First-principles data

r²SCAN predicts that thallium mercury rhodium iodide (TlHgRhI6) in No. 149 has a volume of 39.9 Å³ per atom.